1. AgPtCuAl in Pmmm: HSE06 (remark: doubtful: the cell and its end members may not have kept one structure) Pt2CuAl–Ag2CuAl mixing energy (P4/mmm endmembers as reference) 16.39 meV/atom